Within PBEsol, FePt4Co4 in I4/mmm, #139 is found to have a magnetic moment per atom of 1.28 μ_B/atom. Within HSE06, ScBi2Se4 in R-3m, #166 is found to have a calculated bandgap of 0.00 eV. CoGe4 in P3_121, #152 (cell parameters taken from RuGe4) was studied in PBEsol, where its DOS near EF (about ±0.4 eV) equals 0.311 states/eV per atom, its Hill-averaged shear modulus GH equals 49.39 GPa, its Hill Young's modulus EH equals 120.5 GPa, its C11 equals 136.5 GPa, its C12 equals 44.73 GPa and its C13 equals 30.70 GPa. ordered In0.875Ga0.125P0.625Sb0.375 in R3m, #160 (biaxial ε∥ = -0.75%, (0001) plane) was studied in MACE-MPA-0+D3(BJ) (machine-learned potential), where its mean atomic volume equals 28.0 Å³ per atom. Within r2SCAN, SrPdCu4 in P-6m2, #187 (biaxial ε∥ = -1.5%, (0001) plane) is found to have a strain energy of 3.777 meV per atom and a mean in-plane stress (negative in compression) of -2.455 GPa. Within r2SCAN, Co3Ir2Si5 in P4/mmm, #123 is found to have a calculated bandgap of 0.00 eV. ordered HfCuSn0.5Si0.5As in P-4m2, #115 was studied in r2SCAN, where its mass per unit volume equals 9.549 g cm⁻³, its average distance from each atom to its closest neighbor equals 2.622 Å, its cell parameter a equals 3.751 Å, its c equals 9.648 Å and its ⟨dNN⟩ (Sn site, 8-fold coordination) equals 2.788 Å. Within MACE-MPA-0 (machine-learned potential), Ti3RuZn2 in P4/mmm, #123 is found to have a lowest zone-center optical phonon frequency (negative if imaginary) of 104.5 cm^-1. Within WC, CoHfF6 in R-3, #148 is found to have a magnetic moment per atom of 0.38 μ_B/atom. Within SevenNet-l3i5 (machine-learned potential), ZrPtSi in P-62m, #189 is found to have a bulk elastic modulus of 185 GPa. Mg3MoN3 in Cmcm, #63 (biaxial ε∥ = +1.6%, (001) plane) was studied in rSCAN, where its DOS near EF (about ±0.4 eV) equals 0.103 states/eV per atom. Within HSE06+D3, C14H24Ge2 in C2/m (at 2 GPa) is found to have a calculated minimum direct band gap of 5.645 eV. Ag2BiSbS2Cl4 in Amm2, #38 was studied in HSE06+D3, where its mean atomic volume equals 23.9 Å³ per atom. LaMn2In2B in P4/mmm, #123 was studied in BEEF-vdW, where its magnetic moment per atom equals 0.74 μ_B/atom. Within r2SCAN, Li3VO4 in I-43m, #217 is found to have a Hill-averaged shear modulus GH of 73.34 GPa, a Hill Young's modulus EH of 177.0 GPa, a C11 of 161.3 GPa, a C12 of 70.39 GPa and a C44 of 101.0 GPa. Y3Cu4Ge4 in Immm, #71 (+3% axial strain in the [001] direction) was studied in MS-PBEl (remark: doubtful: the average over energy may be far from the value at the Fermi level itself, and can even change the other way), where its DOS near EF (about ±0.4 eV) equals 0.223 states/eV per atom.